Simulation summary

r2SCAN predicts that cobalt interstitial in amorphous SiO2 (defect charge 0, energetically preferred site of each cell, arithmetic mean over cells) (remark: this method missed its lab check; a learned potential made the glass) has a distance from Co to its nearest atom of 1.79 Å.